Measurements on Be3 Nb1 (R-3m) find a density of 4.726 g/cm³ (X-ray density). Be3 Nb1 (R3̄m) was studied in r2SCAN meta-GGA, where its shear modulus equals 136 GPa, its Young's modulus equals 317 GPa, its Poisson ratio equals 0.17, its density equals 4.74 g/cm³, its hydrostatic bulk modulus equals 159 GPa and its universal anisotropy index equals 0.05.